Formula  System  Theory  Remark  Electronic contribution to the reaction energy [eV]  Thermodynamic driving force as ΔG of reaction at 200 °C, each gas at 1 bar [eV]  Thermodynamic driving force as ΔG of reaction at 300 °C, each gas at 1 bar [eV]  Thermodynamic driving force as ΔG of reaction at 400 °C, each gas at 1 bar [eV]
reaction MoO2I2(g) + CH3OH(g) → Mo(s) + HCHO(g) + O2(g) + 2 HI(g)  -  r2SCAN+rVV10//rev-vdW-DF2  this method missed its lab check, putting depositions too far uphill  6.71  5.14  4.88  4.63
reaction Ir(EtCp)(CO)2(g) + 1/4 O2(g) → Ir(s) + cyclo[C(CHCH3)CHCHCHCH](g) + 2 CO(g) + 1/2 H2O(g)  -  r2SCAN+rVV10//rev-vdW-DF2  this method missed its lab check, putting depositions too far uphill  1.38  -0.43  -0.77  -1.11
formation of solid Rh and gaseous 4 CO2 + 9/2 O2 + 1/2 H2O from gas-phase RhH(CO)4 + 9/2 O3  -  rev-vdW-DF2  this method missed its lab check, putting depositions too far uphill  -17.61  -19.32  -19.72  -20.10
the reaction Ru(dmbd)(CO)3(g) + 3 H2(g) → Ru(s) + 2 C2H4(g) + 3 CO(g) + 2 CH4(g)  dmbd: 2,3-dimethylbutadiene  rev-vdW-DF2  this method missed its lab check, putting depositions too far uphill  1.76  -0.50  -1.00  -1.48
reaction TiCl4(g) + 4/3 Si3H8(g) → TiSi2(s) + 2 SiCl2(g) + 16/3 H2(g)  -  RPBE//rev-vdW-DF2  this method missed its lab check, putting depositions too far uphill  2.67  -0.27  -0.82  -1.37
overall reaction 2 Ni(CO)4(g) + 3 SiH2Cl2(g) → Ni2Si(s) + 2 SiHCl3(g) + 8 CO(g) + 2 H2(g)  -  optB88-vdW//rev-vdW-DF2  this method missed its lab check, putting depositions too far uphill  3.87  -0.87  -1.76  -2.65
reaction Cu(P(CH3)3)Cp(g) + 9/2 [AlH(CH3)2]2(g) → CuAl2(s) + AlCp(g) + 6 Al(CH3)3(g) + P(CH3)3(g) + 9/2 H2(g)  -  RPBE//rev-vdW-DF2  this method missed its lab check, putting depositions too far uphill  2.30  -2.76  -3.72  -4.68